formula; symmetry; system; theory; remark; result
molybdenite (MoS2); P63/mmc; point defect Ge_Mo; r2SCAN+rVV10 with HSE06 band edges; -; "unpaired electrons (charge -1) 1; unpaired electrons (charge -2) 0.00"
Ga8As7P; F-43m; P on Ga's site, site 16e at 0.13 0.13 0.13; r2SCAN with HSE06 band edges; further charges may be stable; "unpaired electrons (charge +2) 0.00; unpaired electrons (charge +1) 1; unpaired electrons (charge 0) 0.00"